Simulation summary

| formula | space group | system | theory | remark | result |
|---|---|---|---|---|---|
| amorphous In-Ga oxide (In:Ga = 1:1) | - | In atom (bonded to 6 O; to 5 O without the defect; 2.61 Å from the defect) at interstitial H (charge -1; as a hydroxyl; nearest metals Ga at 2.6 Å, In at 2.6 Å, In at 2.6 Å, Ga at 3.1 Å and In at 3.2 Å) | r²SCAN | not checked against measurements; a learned potential made the glass; it may ionize in a larger cell; metals trap two of the electrons, and in HSE06 such forms are almost never as stable as charge +1; includes a lasting rearrangement of the glass; without the cell's charged background, about 0.2 eV higher per unit of positive charge; with the core hole its sign may differ | initial-state In 1s binding-energy shift (relative to its element's mean in the defect-free film) -0.42 eV; initial-state In 1s binding-energy shift (relative to the same atom without the defect) -0.01 eV |
| zinc-blende indium(III) phosphide | F4̄3m | Be substituting for In adjacent to N substituting for P (Be_In–N_P), q = +2, point group Cs | RPBE at r2SCAN's lattice | - | bond length Be-N (at the defect, 64-site cell, one k-point) 1.560 Å |
| Ru(0001), with a full layer of H in fcc hollows | - | N atom (in a molecule with no bond to the surface; bonded to N and C) of intact adsorbed benzotriazole, coverage 0.99 per nm² | r2SCAN+rVV10 | - | bond length N-N 1.29 Å; bond length N-C 1.38 Å; height above the adsorbate-free surface's top heavy atom 3.7 Å |
| a shorted capacitor of tetragonal (P4mm) PbZr0.5Ti0.5O3 (001) between Cr(001) electrodes | - | 16 cation planes thick, ending in (Zr,Ti)O2 below and PbO above, ordered alloy, bcc Cr strained to fit the film, abrupt single-domain model, at the bottom electrode | r2SCAN+rVV10 | this method missed its lab check; sensitive to spin; carriers spilled into the film in r2SCAN+rVV10, so barriers and fields reflect a pinned band edge, not the interface; includes any change in the interface's bonding | effective screening length 0.031 Å |
| Ru(C₂H₇NO)₂(H₂O)₂²⁺ (aq) | - | octahedral, singlet, ligand bound by 2 alcohol OH and 2 amine N, protonated at coordinated alcohol O ×2; ligand, in any protonation state: ethanolamine | ωB97M-V/SMD//B3LYP-D4 with no outer waters | - | HOMO energy -8.092 eV; LUMO energy (may be a diffuse state) 0.555 eV; continuum solvation energy -792.4 kJ/mol; dipole moment (about the center of mass) 0.86 D |
| Bi migration in bulk fcc Ir | - | - | r²SCAN | this method missed its lab check | migration barrier of the pair of substitutional Bi and a vacancy on Ir sites 2.73 eV |
| initially bare TiN(100), after 2.8 exchanges per nm² of N for 3 Cl | - | one impact of a neutral 25 eV Ar atom, incident along the normal, aimed at a point 0.1 Å from the highest Ti atom, on a line that passes 0.10 Å from Ti at the top and 0.09 Å from N 1.9 Å below the top, slab at 0 K, depths below the host's highest atom, negative above it | r2SCAN molecular dynamics | one trajectory, not a mean | kinetic energy of the slab (at 1.2 fs) 0.00 eV; kinetic energy of the slab (at 7.1 fs) 0.00 eV; kinetic energy of the slab (at 13 fs) 0.00 eV; kinetic energy of the slab (at 18.9 fs) 0.01 eV; kinetic energy of the slab (at 26.2 fs) 0.94 eV; kinetic energy of the slab (at 28.8 fs) 4.15 eV |
| single adatom of Mo at a step of type A (square microfacet) on Mg(0001) | - | - | transition-state theory on PBEsol with r2SCAN+rVV10's prefactor | the same calculation in r2SCAN+rVV10 missed its lab check on barriers; the adatom is metastable, as it's lower once it enters or rearranges the surface; the prefactor is assumed, and may be tenfold off; only a scale, as the barrier is under 3 kT | rate per path of descending the step by exchange (25 °C) 2.4e+12 s⁻¹; rate per path of descending the step by exchange (100 °C) 2.4e+12 s⁻¹; rate per path of descending the step by exchange (250 °C) 2.4e+12 s⁻¹; rate per path of descending the step by exchange (400 °C) 2.4e+12 s⁻¹ |
| F-decorated V_O near the interface between amorphous SiO₂ and the (2̄01) face of β-Ga₂O₃ | - | 1.0 Å into β-Ga₂O₃ from interface 1 | HSE06 | one site in one model; not checked against measurements | binding energy (positive if bound) relative to a free F atom (charge +1 before and after) 6.20 eV; binding energy (positive if bound) relative to a free F atom (charge 0 before and after) 4.33 eV; binding energy (positive if bound) relative to a free F atom (Fermi level at the VBM of β-Ga2O3) 3.56 eV; binding energy (positive if bound) relative to a free F atom (Fermi level at mid-gap of β-Ga2O3) 5.66 eV; binding energy (positive if bound) relative to a free F atom (Fermi level at the CBM of β-Ga2O3) 4.33 eV |
| the reaction Hf(N(CH3)2)Cp(NH)* + H* → HfCp(NH)* + HN(CH3)2* on Hf/N-terminated HfN(100) | - | - | harmonic transition-state theory on RPBE//rev-vdW-DF2 | - | log10 of the backward rate constant in s⁻¹ (300 °C, per site at unit coverages) 7.3 |
| the reaction SiH(CH3)3* → SiH(CH3)2* + CH3* on Mo(110) precovered with 8.0 Cl per nm² | - | 1.12 nm² cell | rev-vdW-DF2 | the barrier may be too high, as the path starts above the reactants' lowest state; the layer rearranges into a higher form than its reference, and a lower one may exist | C-Si distance in the transition state (breaking bond) 2.52 Å; magnitude of the transition state's imaginary frequency (rigid slab) 168 cm-1; net Bader charge on the adsorbate in the transition state -0.38 e; zero-point correction to the forward barrier -0.01 eV |
| wurtzite AlN | P63mc | B on Al's site next to Y on Al's site, charge -1, spin 1/2, about Cs symmetry, nucleus: Al with 4 N at 1.88 to 1.92 Å and 1 B at 2.39 Å, 2.39 Å from the atom with the most spin, mean of 2 alike | DD-PBE0 on HSE06 geometries | - | net spin on the atom (in its Voronoi cell) 0.077 electrons |
| aqueous oxidation of the Si-Si bond of SiH-Si under the dimer of a nine-atom cage cut from Si(100) and capped with H (a cluster model of silicon) by peracetic acid | - | 3 more waters included explicitly, 1 mol dm⁻³ etchant, oxidation proceeds stepwise | r2SCAN-D4/SMD//B3LYP-D4 | this method missed its lab check; the change with temperature is unreliable | log10 of the Eyring rate per bond in s⁻¹ (80 °C, 1 mol/L of etchant) 0.0 |
| the reaction SiHCl3* → SiHCl2* + Cl* on Co/Si-terminated CoSi(100) precovered with 20.5 Co per nm² | - | 1.17 nm² cell | harmonic transition-state theory on optB88-vdW//rev-vdW-DF2 | the same calculation in rev-vdW-DF2 missed its lab check on clean surfaces' barriers; further bonds break past the saddle | log10 of the reaction probability per collision from the gas (300 °C) -0.2 |
| orthorhombic B₄Nb₃ | Immm | - | TASK | not checked against measurements | Fermi surface area summed over both spins 28.9 Å⁻²; mean Fermi velocity 7.70 ×10⁵ m/s; density of states at the Fermi level 0.260 states/(eV atom) |
| amorphous In-Ga-Zn-O (In:Ga:Zn = 1:3:2) | - | O atom (bonded to 2 Ga and 2 Zn; 3.01 Å from the defect) at an O vacancy (charge 0; the missing O was bonded to 2 Ga and 1 Zn; nearest metals Ga at 1.5 Å, Ga at 1.6 Å, Zn at 1.9 Å, Ga at 3.5 Å and Zn at 3.5 Å) | r²SCAN | such values missed their lab check; a learned potential made the glass; the sign means little, as η is near 1 | quadrupole coupling C_Q of ¹⁷O -2.39 MHz; field-gradient asymmetry η 0.92 |